Simulation summary

| crystal | case | theory | remark | solution energy (taking up hexagonal La2O3 and giving off monoclinic ZrO2) [eV per La] |
|---|---|---|---|---|
| a free-standing (-111) film of 6 cation layers cut from monoclinic (P21/c) ZrO2 | 2×1 cell, bare, doped with 2 La for Zr and 1 O vacancy per 89 Å² cell, dopants in the middle layers | one-shot HSE06 on r2SCAN+rVV10 orbitals and geometries | not checked against measurements | 0.959 |